First-principles data

Pd_6/RuAl(110) (clean surface), lowest-energy structure found, unreacted with the surface by PBEsol (remark: the same calculation in r2SCAN+rVV10 missed its lab check) => per-atom dissociation energy of the supported cluster into isolated adatoms 0.24 eV, dissociation energy for loss of one atom as an isolated adatom 0.41 eV, energy per metal atom referenced to the bulk phase of the metal -0.09 eV, per-atom atomisation energy of the adsorbed cluster into gas-phase atoms, leaving the clean slab 4.53 eV, E<sub>frag</sub> (4 + 2 atoms, fragments adsorbed) 0.72 eV, E<sub>frag</sub> (3 + 3 atoms, fragments adsorbed) 0.67 eV
a 6-atom Bi cluster on bare rutile TiO2(110), lowest form found, unreacted with the surface by HSE06+D3(BJ)//r²SCAN+rVV10 (remark: the same calculation in r2SCAN+rVV10 missed its lab check; the program warned about an electronic state; depends on the slab's thickness) => per-atom dissociation energy of the supported cluster into isolated adatoms 1.21 eV, per-atom atomisation energy of the adsorbed cluster into gas-phase atoms, leaving the clean slab 2.38 eV, E<sub>frag</sub> (4 + 2 atoms, fragments adsorbed) 0.63 eV
a 3-atom Cu cluster on bare Si(100), with buckled dimers (p(2×2)), lowest form found, unreacted with the surface by r²SCAN+rVV10 (remark: this method missed its lab check; may include a change of the surface itself; an atom lies within the surface; includes the cost of raising sunken adatoms to the surface; the intact adatom is only metastable) => per-atom dissociation energy of the supported cluster into isolated adatoms 0.09 eV, dissociation energy for loss of one atom as an isolated adatom 0.32 eV
Zn_4/MgO(100) (clean surface), lowest-energy structure found, unreacted with the surface by rev-vdW-DF2 (remark: the same calculation in r2SCAN+rVV10 missed its lab check) => per-atom dissociation energy of the supported cluster into isolated adatoms 0.16 eV, dissociation energy for loss of one atom as an isolated adatom 0.37 eV, energy per metal atom referenced to the bulk phase of the metal 0.78 eV, per-atom atomisation energy of the adsorbed cluster into gas-phase atoms, leaving the clean slab 0.32 eV, E<sub>frag</sub> (2 + 2 atoms, fragments adsorbed) 0.56 eV
Mn_2 cluster adsorbed on Mo(110), lowest-energy structure found, unreacted with the surface by r²SCAN+rVV10 (remark: this method missed its lab check) => per-atom dissociation energy of the supported cluster into isolated adatoms 0.09 eV, dissociation energy for loss of one atom as an isolated adatom 0.19 eV, per-atom atomisation energy of the adsorbed cluster into gas-phase atoms, leaving the clean slab 3.41 eV
a 3-atom Sn cluster on bare β-Si3N4(0001), lowest form found, unreacted with the surface by PBEsol (remark: the same calculation in r2SCAN+rVV10 missed its lab check; a cluster changed between flat and heaped in this method; the surface is metastable, as it has a lower form) => per-atom dissociation energy of the supported cluster into isolated adatoms 0.39 eV, dissociation energy for loss of one atom as an isolated adatom 0.71 eV
2-atom Nb cluster on hydroxylated α-Al<sub>2</sub>O<sub>3</sub>(0001), with 15.3 bridging OH per nm², lowest-energy structure found, unreacted with the surface by PBEsol (remark: the same calculation in r2SCAN+rVV10 missed its lab check; may include a change of the surface itself; rests on an intact structure that is metastable against reacting with the surface) => per-atom dissociation energy of the supported cluster into isolated adatoms 2.13 eV, dissociation energy for loss of one atom as an isolated adatom 4.26 eV, energy per metal atom referenced to the bulk phase of the metal 4.12 eV
a 2-atom Mg cluster on bare NiAl(110), lowest form found, unreacted with the surface by RPBE (remark: the same calculation in r2SCAN+rVV10 missed its lab check) => per-atom dissociation energy of the supported cluster into isolated adatoms 0.01 eV, dissociation energy for loss of one atom as an isolated adatom 0.02 eV, energy per metal atom referenced to the bulk phase of the metal -0.03 eV, per-atom atomisation energy of the adsorbed cluster into gas-phase atoms, leaving the clean slab 1.37 eV
a 4-atom W cluster on α-cristobalite SiO2(101) with 4.9 Si-H per nm², lowest form found, unreacted with the surface by HSE06+D3(BJ)//r²SCAN+rVV10 (remark: the same calculation in r2SCAN+rVV10 missed its lab check; rests on an intact structure that is metastable against reacting with the surface) => per-atom dissociation energy of the supported cluster into isolated adatoms 2.92 eV, per-atom atomisation energy of the adsorbed cluster into gas-phase atoms, leaving the clean slab 3.44 eV, E<sub>frag</sub> (2 + 2 atoms, fragments adsorbed) 4.91 eV
Mo_3/GaAs(110) (clean surface), most stable structure found, including reactions with the surface by r²SCAN+rVV10 (remark: this method missed its lab check; may include a change of the surface itself; an atom lies within the surface; it reacts with the surface, and a lower structure may well be missing) => per-atom dissociation energy of the supported cluster into isolated adatoms 0.91 eV
a 2-atom Mg cluster on bare θ-TaN(0001), ending in Ta, lowest form found, unreacted with the surface by RPBE (remark: the same calculation in r2SCAN+rVV10 missed its lab check) => per-atom dissociation energy of the supported cluster into isolated adatoms -0.06 eV, dissociation energy for loss of one atom as an isolated adatom -0.13 eV, energy per metal atom referenced to the bulk phase of the metal -0.54 eV, per-atom atomisation energy of the adsorbed cluster into gas-phase atoms, leaving the clean slab 1.87 eV
a 2-atom Ni cluster on monolayer MoTe2, lowest form found, unreacted with the surface by HSE06+D3(BJ)//r²SCAN+rVV10 (remark: the same calculation in r2SCAN+rVV10 missed its lab check; an atom lies within the surface; rests on an intact structure that is metastable against reacting with the surface; the flat form isn't level) => per-atom dissociation energy of the supported cluster into isolated adatoms -0.43 eV, dissociation energy for loss of one atom as an isolated adatom -0.87 eV, per-atom atomisation energy of the adsorbed cluster into gas-phase atoms, leaving the clean slab 2.73 eV
cluster of 4 manganese atoms on the bare (001) face of C54 TiSi<sub>2</sub>, lowest-energy structure found, unreacted with the surface by r²SCAN+rVV10 (remark: this method missed its lab check; rests on an intact structure that is metastable against reacting with the surface; its magnetic state differs between methods; the thin slab distorts; the surface is metastable, as it has a lower form) => per-atom dissociation energy of the supported cluster into isolated adatoms 0.49 eV, dissociation energy for loss of one atom as an isolated adatom 0.46 eV, per-atom atomisation energy of the adsorbed cluster into gas-phase atoms, leaving the clean slab 2.98 eV, E<sub>frag</sub> (2 + 2 atoms, fragments adsorbed) 0.51 eV
Bi_2 cluster adsorbed on Co(0001), lowest-energy structure found, unreacted with the surface by r²SCAN+rVV10 (remark: this method missed its lab check) => per-atom dissociation energy of the supported cluster into isolated adatoms 0.04 eV, dissociation energy for loss of one atom as an isolated adatom 0.08 eV
Ag5 cluster adsorbed on monolayer MoSe<sub>2</sub>, lowest-energy structure found, unreacted with the surface by rev-vdW-DF2 (remark: the same calculation in r2SCAN+rVV10 missed its lab check) => per-atom dissociation energy of the supported cluster into isolated adatoms 0.89 eV, dissociation energy for loss of one atom as an isolated adatom 1.17 eV, energy per metal atom referenced to the bulk phase of the metal 1.18 eV, per-atom atomisation energy of the adsorbed cluster into gas-phase atoms, leaving the clean slab 1.58 eV, E<sub>frag</sub> (3 + 2 atoms, fragments adsorbed) 1.38 eV
Bi_3 cluster adsorbed on Rh(111), lowest-energy structure found, unreacted with the surface by PBEsol (remark: the same calculation in r2SCAN+rVV10 missed its lab check) => per-atom dissociation energy of the supported cluster into isolated adatoms 0.00 eV, dissociation energy for loss of one atom as an isolated adatom -0.03 eV, per-atom atomisation energy of the adsorbed cluster into gas-phase atoms, leaving the clean slab 4.65 eV
a 5-atom Bi cluster on W(110), with half a layer of O in threefold hollows (2×1), lowest form found, unreacted with the surface by PBEsol (remark: the same calculation in r2SCAN+rVV10 missed its lab check; the flat form isn't level) => per-atom dissociation energy of the supported cluster into isolated adatoms -0.22 eV, per-atom atomisation energy of the adsorbed cluster into gas-phase atoms, leaving the clean slab 3.12 eV, E<sub>frag</sub> (3 + 2 atoms, fragments adsorbed) -0.99 eV
Nb_6/TiC(100) (clean surface), lowest-energy structure found, unreacted with the surface by r²SCAN+rVV10 (remark: this method missed its lab check) => per-atom dissociation energy of the supported cluster into isolated adatoms 1.11 eV, dissociation energy for loss of one atom as an isolated adatom 1.80 eV, energy per metal atom referenced to the bulk phase of the metal 1.11 eV, per-atom atomisation energy of the adsorbed cluster into gas-phase atoms, leaving the clean slab 5.65 eV, E<sub>frag</sub> (4 + 2 atoms, fragments adsorbed) 1.84 eV
Ni 4-atom cluster supported on TiN(111) with a complete F layer occupying the next layer of N sites, lowest-energy structure found, unreacted with the surface by r²SCAN+rVV10 (remark: this method missed its lab check; rests on an intact structure that is metastable against reacting with the surface; an idealized termination) => per-atom dissociation energy of the supported cluster into isolated adatoms 1.05 eV, dissociation energy for loss of one atom as an isolated adatom 2.20 eV, energy per metal atom referenced to the bulk phase of the metal 2.57 eV, per-atom atomisation energy of the adsorbed cluster into gas-phase atoms, leaving the clean slab 2.28 eV, E<sub>frag</sub> (2 + 2 atoms, fragments adsorbed) 3.46 eV
Nb2 cluster adsorbed on monolayer WSe<sub>2</sub>, lowest-energy structure found, unreacted with the surface by r²SCAN+rVV10 (remark: this method missed its lab check; the intact adatom is only metastable) => per-atom dissociation energy of the supported cluster into isolated adatoms 0.99 eV, dissociation energy for loss of one atom as an isolated adatom 1.98 eV
a 5-atom Nb cluster on bare TaC(100), lowest form found, unreacted with the surface by PBEsol (remark: the same calculation in r2SCAN+rVV10 missed its lab check) => per-atom dissociation energy of the supported cluster into isolated adatoms 1.59 eV, dissociation energy for loss of one atom as an isolated adatom 1.20 eV, energy per metal atom referenced to the bulk phase of the metal 1.03 eV, E<sub>frag</sub> (3 + 2 atoms, fragments adsorbed) 2.08 eV
a 2-atom Pd cluster on monolayer 1T-PtSe2, lowest form found, unreacted with the surface by HSE06+D3(BJ)//r²SCAN+rVV10 (remark: the same calculation in r2SCAN+rVV10 missed its lab check; rests on an intact structure that is metastable against reacting with the surface) => per-atom dissociation energy of the supported cluster into isolated adatoms 0.08 eV, dissociation energy for loss of one atom as an isolated adatom 0.17 eV, per-atom atomisation energy of the adsorbed cluster into gas-phase atoms, leaving the clean slab 2.40 eV
a 6-atom Mo cluster on hydroxylated monoclinic HfO2(-111), with 2.3 terminal OH and 2.3 bridging OH per nm², lowest form found, unreacted with the surface by PBEsol (remark: the same calculation in r2SCAN+rVV10 missed its lab check; the intact adatom is only metastable; rests on an intact structure that is metastable against reacting with the surface; a cluster reacted with the surface in this method; the flat form isn't level) => per-atom dissociation energy of the supported cluster into isolated adatoms 2.70 eV, dissociation energy for loss of one atom as an isolated adatom 3.88 eV
Sb_2/ZrN(100) (clean surface), lowest-energy structure found, unreacted with the surface by PBEsol (remark: the same calculation in r2SCAN+rVV10 missed its lab check) => per-atom dissociation energy of the supported cluster into isolated adatoms -0.36 eV, dissociation energy for loss of one atom as an isolated adatom -0.71 eV, per-atom atomisation energy of the adsorbed cluster into gas-phase atoms, leaving the clean slab 3.15 eV
5-atom gold cluster supported on clean CoSi<sub>2</sub>(111) with Si-Co-Si trilayer termination, lowest-energy structure found, unreacted with the surface by RPBE (remark: the same calculation in r2SCAN+rVV10 missed its lab check; a larger cell may hold a lower, longer shape) => per-atom dissociation energy of the supported cluster into isolated adatoms -0.28 eV, dissociation energy for loss of one atom as an isolated adatom -0.29 eV, energy per metal atom referenced to the bulk phase of the metal -0.18 eV, per-atom atomisation energy of the adsorbed cluster into gas-phase atoms, leaving the clean slab 2.63 eV, E<sub>frag</sub> (3 + 2 atoms, fragments adsorbed) 0.02 eV